First-principles data

compound	case	theory	remark	O 1s BE shift (initial state only) vs. mean O BE of the defect-free film [eV]
amorphous InGaZnO₄ with a low mass density of 5.24 g cm⁻³	O atom (neighbours In at 2.13 Å (which has 5 O), In at 2.15 Å (6 O), In at 2.16 Å (6 O)), defect-free, quenched sample 2	DFT-r2SCAN	not checked against measurements; a learned potential made the glass	-0.32